According to HSE06, a (1 0 0)-oriented surface of V3Ru4Ni [I4/mmm] (10.5 Å film) has a vacuum work function of 4.7 eV.
At the r²SCAN+SOC level, a sheet of Zr4Se3Te5 [Pm] (1 layer) shows a vacuum work function of 4.9 eV.